| formula | space group | case | functional | remark | result |
|---|---|---|---|---|---|
| a-In–Ga–Zn–O with cation ratio In:Ga:Zn = 2:1:3 | - | O atom (neighbours Zn at 1.98 Å (which has 4 O), In at 2.08 Å (5 O), Zn at 2.28 Å (5 O), In at 2.30 Å (5 O); 2.66 Å from the defect) at interstitial H (charge -1; as H on metal; nearest metals Zn at 1.6 Å, In at 1.9 Å, In at 3.1 Å, In at 3.3 Å and Zn at 3.5 Å) | LAK ΔSCF on r2SCAN geometries | not checked against measurements; a learned potential made the glass; usually not the lowest form at this charge; without the cell's charged background, about 0.2 eV higher per unit of positive charge | O 1s core-level binding energy shift relative to the O average in the defect-free film -0.56 eV |
| amorphous In-Zn oxide (In:Zn = 1:5) | - | O atom (of those within 4 Å) whose 1s level changes most at an O vacancy holding one H (charge +1) | LAK ΔSCF on r2SCAN geometries | not checked against measurements; a learned potential made the glass; without the cell's charged background, about 0.2 eV higher per unit of positive charge; some sites include a lasting rearrangement of the glass | mean O 1s core-level binding-energy shift over 19 sites (relative to the O mean in the defect-free film) 0.09 eV; O 1s core-level binding energy shift relative to the O average in the defect-free film (minimum over 19 sites) -0.84 eV; O 1s chemical shift with respect to the average O 1s binding energy in the defect-free film, highest of 19 sites 0.63 eV; average O 1s BE shift for the 4 sites with 2 In and 2 Zn nearest neighbors (vs. the O mean in the defect-free film) 0.08 eV; average O 1s BE shift for the 5 sites with 1 In and 3 Zn nearest neighbors (vs. the O mean in the defect-free film) 0.10 eV; site-averaged O 1s CLS in 4-fold zinc coordination (5 sites, site BE minus mean O BE in the defect-free film) 0.31 eV |
| a-In–Ga–Zn–O with cation ratio In:Ga:Zn = 3:2:1 | - | O atom (neighbours Zn at 2.09 Å (which has 4 O), In at 2.13 Å (6 O), In at 2.15 Å (5 O), In at 2.23 Å (6 O); 3.03 Å from the defect) at interstitial H (charge -1; as H on metal; nearest metals Zn at 1.7 Å, In at 2.0 Å, Ga at 3.0 Å, In at 3.3 Å and Zn at 3.4 Å) | LAK ΔSCF on r2SCAN geometries | not checked against measurements; a learned potential made the glass; usually not the lowest form at this charge; includes a lasting rearrangement of the glass; without the cell's charged background, about 0.2 eV higher per unit of positive charge | O 1s core-level binding energy shift relative to the O average in the defect-free film -0.73 eV |
| amorphous SiO₂ with an amorphous HfO₂ overlayer | - | O atom (bonded to 1 O at 1.45 Å and 3 Hf at 2.19 to 2.27 Å; bonded to the added O; 3.0 Å into the amorphous HfO2 from the interface) at interstitial O (charge 0; 3.4 Å into the amorphous HfO2 from the interface) in a stack | r2SCAN ΔSCF on HSE06 geometries | atoms' shifts narrowly missed their lab check; one small model of the interface | O 1s chemical shift relative to the same atom in the absence of the defect 3.18 eV |
| amorphous In-Ga-Zn oxide (In:Ga:Zn = 1:2:1) | - | O atom (neighbours Ga at 1.81 Å (which has 4 O), Ga at 1.86 Å (4 O)), defect-free, quenched sample 8 | r2SCAN ΔSCF | not checked against measurements; a learned potential made the glass | O 1s core-level binding energy shift relative to the O average in the defect-free film 0.30 eV |
| amorphous ZrO2 on amorphous SiO2 | - | O atom (bonded to 1 Si at 1.61 Å and 1 Zr at 1.94 Å with an angle of 136°; 2.8 Å from the defect's centre; 0.4 Å into the amorphous SiO2 from the interface) at an O vacancy (charge 0; 0.3 Å into the amorphous ZrO2 from the interface) in a stack | PBEsol ΔSCF on HSE06 geometries | atoms' shifts narrowly missed their lab check; one small model of the interface; includes this model's interface dipole | oxygen 1s binding energy minus its average over the interior of the amorphous ZrO₂ lacking the defect 0.15 eV; initial-state (IS) core-level shift ΔEIS of O 1s, with the mean binding energy inside the defect-free amorphous ZrO₂ taken as zero -0.56 eV; total minus initial-state O 1s BE shift, both measured from the mean line inside the amorphous ZrO₂ with the defect absent 0.71 eV |
| a-In-Ga-O (cation ratio In:Ga = 1:5) | - | O atom (neighbours Ga at 1.83 Å (which has 3 O), Ga at 1.90 Å (4 O), In at 2.15 Å (5 O); 3.0 Å from the defect) at an O vacancy holding one H (charge +1; as H on metal; the missing O was bonded to 3 Ga; nearest metals Ga at 1.9 Å, Ga at 2.2 Å, Ga at 2.5 Å, Ga at 3.4 Å and Ga at 3.4 Å) | r2SCAN ΔSCF | not checked against measurements; a learned potential made the glass; includes a lasting rearrangement of the glass; without the cell's charged background, about 0.2 eV higher per unit of positive charge | O 1s core-level binding energy shift relative to the O average in the defect-free film -0.23 eV |
| zinc-blende GaP | F-43m | Zn-O pair (Zn_Ga–O_P), charge 0, atom: O with 3 Ga at 2.01 Å, part of the defect | r2SCAN ΔSCF | such values missed their lab check; one k-point can split like atoms by about 0.3 eV | ΔEB(O 1s) relative to O_P (q = +1) -0.25 eV; O 1s initial-state CLS vs. O_P (q = +1) -0.33 eV; final-state component of the O 1s CLS (vs. O_P with q = +1) 0.08 eV |